Simulation summary

Crystal; Space group; System; Theory; Remark; Result
Ba2InBi(110) surface; Amm2; 7.2 Å film; DFT (PBE); -; "mean NN distance 3.356 Å; film thickness t from the outermost nuclear positions 5.401 Å; separation of the closest pair of atoms 3.092 Å"
PdAu(100) surface; P4/nmm; 7.2 Å film; DFT (PBE); -; "mean NN distance 2.745 Å; film thickness t from the outermost nuclear positions 5.770 Å; separation of the closest pair of atoms 2.685 Å"
Sc2InAl3N6(10-10) surface; P31m; 4.9 Å film; DFT (PBEsol); -; "mean NN distance 1.902 Å; film thickness t from the outermost nuclear positions 3.514 Å; separation of the closest pair of atoms 1.819 Å"
Co; Fm-3m; (111) surface, 6.1 Å film; DFT (PBE); -; "mean NN distance 2.466 Å; film thickness t from the outermost nuclear positions 4.003 Å; separation of the closest pair of atoms 2.466 Å"
MoSTe; P6_3mc; two-dimensional structure, 3 layers; PBE+D3(BJ); -; "mean NN distance 2.516 Å; thickness d from the bottommost to the topmost atom 16.26 Å; average interlayer distance d 6.435 Å"
Pt3SSe2Te3; P3m1; sheet, 1 layer; PBE+D3(BJ); -; "mean NN distance 2.586 Å; thickness d from the bottommost to the topmost atom 12.68 Å; cell parameter a 3.884 Å"
TiVGe2Si2(110) surface; F222; 6.3 Å film; DFT (PBE); -; "mean NN distance 2.452 Å; film thickness t from the outermost nuclear positions 5.921 Å; separation of the closest pair of atoms 2.399 Å"
CuInAl; F-43m; (110) surface, 4.3 Å film; DFT (PBE); -; "mean NN distance 2.596 Å; film thickness t from the outermost nuclear positions 2.557 Å; separation of the closest pair of atoms 2.543 Å"
Au2O3(010) surface; Fdd2; 9.6 Å film; r2SCAN meta-GGA; -; "mean NN distance 1.976 Å; film thickness t from the outermost nuclear positions 8.442 Å; separation of the closest pair of atoms 1.948 Å"
Hf4CN(010) surface; Cmmm; 7.5 Å film; DFT (PBEsol); -; "mean NN distance 2.209 Å; film thickness t from the outermost nuclear positions 6.599 Å; separation of the closest pair of atoms 2.176 Å"
tetragonal HfO2(100) surface; -; 9.0 Å film; DFT (PBE); doubtful; "mean NN distance 2.071 Å; separation of the closest pair of atoms 2.019 Å"
rocksalt BaS(001) surface; Fm-3m; 12.9 Å film; DFT (PBE); -; "mean NN distance 3.138 Å; film thickness t from the outermost nuclear positions 9.525 Å; separation of the closest pair of atoms 3.127 Å"
K2NiF4-type Ba2SnO4(001) surface; -; 19.9 Å film; DFT (PBEsol); -; "mean NN distance 2.250 Å; film thickness t from the outermost nuclear positions 17.39 Å; separation of the closest pair of atoms 2.047 Å"
Na2Au(100) surface; I4/mcm; 7.4 Å film; DFT (PBE); -; "mean NN distance 2.938 Å; film thickness t from the outermost nuclear positions 6.373 Å; separation of the closest pair of atoms 2.842 Å"
NaGe2N3(110) surface; Cmc2_1; 15.1 Å film; DFT (PBE); -; "mean NN distance 1.919 Å; film thickness t from the outermost nuclear positions 14.02 Å; separation of the closest pair of atoms 1.782 Å"
PdNi4(10-11) surface; R-3m; 8.9 Å film; DFT (PBE); -; "mean NN distance 2.442 Å; film thickness t from the outermost nuclear positions 7.847 Å; separation of the closest pair of atoms 2.388 Å"
BN; P-6m2; two-dimensional structure, 3 layers; rev-vdW-DF2; -; "mean NN distance 1.449 Å; thickness d from the bottommost to the topmost atom 6.547 Å; average interlayer distance d 3.273 Å"
Cu2GaBi(11-20) surface; P-6m2; 4.1 Å film; DFT (PBEsol); -; "mean NN distance 2.445 Å; film thickness t from the outermost nuclear positions 3.700 Å; separation of the closest pair of atoms 2.357 Å"
CaHfO2F2(11-20) surface; R3m; 7.4 Å film; DFT (PBE); -; "mean NN distance 2.091 Å; film thickness t from the outermost nuclear positions 6.570 Å; separation of the closest pair of atoms 1.960 Å"
Li2Sn5(100) surface; P4/mbm; 15.2 Å film; DFT (PBEsol); -; "mean NN distance 2.974 Å; film thickness t from the outermost nuclear positions 13.89 Å; separation of the closest pair of atoms 2.886 Å"
Hf2TiCN2(010) surface; Imm2; 4.5 Å film; DFT (PBE); -; "mean NN distance 2.168 Å; film thickness t from the outermost nuclear positions 2.414 Å; separation of the closest pair of atoms 2.142 Å"
tetradymite-type Sb2SeTe2; R-3m; two-dimensional structure, 2 layers; PBE+D3(BJ); -; "mean NN distance 2.977 Å; thickness d from the bottommost to the topmost atom 16.90 Å; average interlayer distance d 9.841 Å"
Sn; Fm-3m; (110) surface, 8.4 Å film; r2SCAN meta-GGA; -; "mean NN distance 3.123 Å; film thickness t from the outermost nuclear positions 6.109 Å; separation of the closest pair of atoms 3.054 Å"
Cu3Al2; -; (001) film, about 8 Å thick ({210} on the underlying cubic axes), with Zn for the outermost Al; DFT (PBEsol); -; "mean NN distance 2.453 Å; thickness d from the bottommost to the topmost atom 7.065 Å; minimum distance d_min from a substitution site to any atom in the rest of the slab 2.472 Å"